DFT results

formula & symmetry & system & functional & smallest-magnitude principal value of the ¹⁷O hyperfine tensor [MHz] & oxygen-17 hyperfine interaction tensor eigenvalue with the middle absolute value [MHz] & largest-magnitude principal value of the ¹⁷O hyperfine tensor [MHz] & core contribution to the ¹⁷O Fermi contact term [MHz] \\
\hline
monoclinic hafnium oxide & P2₁/c & S_O–Nb_Hf, charge -1, spin 1, on the O site with 3 Hf at a mean 2.08 Å, about C1 symmetry, nucleus: O with 2 Hf at 2.02 to 2.05 Å and 1 Nb at 2.16 Å, 2.16 Å from the atom with the most spin & HSE06 & -0.99 & 2.26 & 4.72 & 0.85 \\
HfZrO4 & Pc & Mg on Hf's site next to W on Hf's site, polar orthorhombic phase, Hf and Zr in alternate (001) planes, charge +1, spin 1/2, about C1 symmetry, nucleus: O with 2 Zr at 2.06 to 2.18 Å, 1 Hf at 2.07 Å and 1 Mg at 2.38 Å, 2.81 Å from the atom with the most spin & HSE06 & -1.67 & -1.76 & -14.0 & 3.14 \\
cubic Y2O3 & Ia-3 & F on O's site next to Zr on Y's site, charge +1, spin 1/2, on the Y site with 6 O at a mean 2.28 Å, about C1 symmetry, nucleus: O with 4 Y at 2.24 to 2.32 Å, 3.9 Å from the atom with the most spin & HSE06 & -6.53 & -6.56 & -12.2 & 1.28 \\